crystal, space group, case, method, remark, result, experiment
CrCo3, I4/mmm, -, WC, "doubtful: the run may have ended in a false, metastable or unconverged electronic or spin state", density of states within about 0.2 eV of the Fermi level 1.640 states/eV per atom; mean Fermi velocity 1.931 10⁵ m/s; largest spin moment on one atom 0.000 μB, -
ordered PbNb0.5Ta0.5O3, P4/mmm, under 4 GPa pressure, r2SCAN, -, density of states within about 0.2 eV of the Fermi level 0.407 states/eV per atom, -
Cd2Ga2Sn3, P-1, -, PBEsol, -, density of states within about 0.2 eV of the Fermi level 0.394 states/eV per atom, -
TaCo2B4, Immm, -, AM05, -, density of states within about 0.2 eV of the Fermi level 0.283 states/eV per atom, -
Ba2AgHg4Sb3, P-4m2, -, PBEsol, doubtful, density of states within about 0.2 eV of the Fermi level 0.404 states/eV per atom, -
Fe7Al, Fm-3m, in the Ni7Al lattice, PBEsol+SOC, doubtful, "density of states within about 0.2 eV of the Fermi level 1.308 states/eV per atom; largest spin moment on one atom 2.160 μB; largest orbital moment on one atom, in size 0.059 μB", -
V5NiSi2, P-4m2, -, HISS+SOC, -, density of states within about 0.2 eV of the Fermi level 0.516 states/eV per atom, -
ZrCd2Sb, I-4m2, in the ZrZn2Sb lattice, r2SCAN, -, density of states within about 0.2 eV of the Fermi level 0.344 states/eV per atom; mean Fermi velocity 5.430 10⁵ m/s, -
In4GaPSb4, R3m, -, LDA, -, density of states within about 0.2 eV of the Fermi level 0.092 states/eV per atom, -
Hf2WAl2Ga, C2/m, +2.25% shear strain between [001] and [010], MS-B86bl, -, density of states within about 0.2 eV of the Fermi level 0.607 states/eV per atom, -
Sr2Ni3O5, Immm, -, BEEF-vdW, -, density of states within about 0.2 eV of the Fermi level 0.458 states/eV per atom; spin polarisation near the Fermi level -19.64 %; largest spin moment on one atom 1.207 μB, -
Co2NiPd, P4/nmm, in the Co2PtPd lattice, PBEsol, -, density of states within about 0.2 eV of the Fermi level 1.245 states/eV per atom; spin polarisation near the Fermi level -70.98 %; largest spin moment on one atom 1.920 μB; orbital moment of the most magnetic element 0.096 μB, -
AuIn, Pnma, +3.6% axial strain in the [100] direction, r2SCAN+SOC, -, "density of states within about 0.2 eV of the Fermi level 0.310 states/eV per atom; uniaxial stress, positive in tension 0.642 GPa", -
Hf2Pt2Co2ZnGa, P-4m2, under 1.5 GPa pressure, vdW-DF2, -, density of states within about 0.2 eV of the Fermi level 0.656 states/eV per atom; spin polarisation near the Fermi level -19.94 %; largest spin moment on one atom 0.974 μB, -
CrTe2, Pnnm, -, PBEsol, not the ground state, density of states within about 0.2 eV of the Fermi level 0.538 states/eV per atom; largest spin moment on one atom 2.315 μB, -
Y2Ni4AlGe3, P-4m2, -1.5% uniaxial strain along [100], HSE06, -, "density of states within about 0.2 eV of the Fermi level 0.441 states/eV per atom; energy relative to the unstrained cell 0.899 meV/atom; uniaxial stress, positive in tension -0.954 GPa", -
Rh2VAl, Fm-3m, -, r2SCAN+SOC, -, "density of states within about 0.2 eV of the Fermi level 1.018 states/eV per atom; largest spin moment on one atom 1.478 μB; largest orbital moment on one atom, in size 0.009 μB", -
ZrSeTe, P2_1/m, -, r2SCAN+rVV10, -, density of states within about 0.2 eV of the Fermi level 0.089 states/eV per atom, -
Sc5Co4Pd, P4/mmm, -, r2SCAN, -, density of states within about 0.2 eV of the Fermi level 0.496 states/eV per atom, -
Pt2Cu3Ga2, R3m, "+3% uniaxial strain along [0001], other dimensions held", WC, -, density of states within about 0.2 eV of the Fermi level 0.417 states/eV per atom, -
ZrWNbC3, P3m1, -, HSE06, -, density of states within about 0.2 eV of the Fermi level 0.263 states/eV per atom, -
A15 Fe, -, -, PBEsol+SOC, -, "density of states within about 0.2 eV of the Fermi level 1.165 states/eV per atom; largest spin moment on one atom 2.324 μB; largest orbital moment on one atom, in size 0.052 μB", "Fe (fcc, Fm-3m): ordered moment = 0.7 μB (for Fe, metastable fcc phase)"
PrRhNiSnSb, P4/nmm, -, PBEsol, "doubtful: the average over energy may be far from the value at the Fermi level itself, and can even change the other way", density of states within about 0.2 eV of the Fermi level 2.152 states/eV per atom, -
Ru2AgCu5, P3m1, in the Ru2NiCu5 lattice, r2SCAN, "doubtful: the average over energy may be far from the value at the Fermi level itself, and can even change the other way", density of states within about 0.2 eV of the Fermi level 0.707 states/eV per atom, -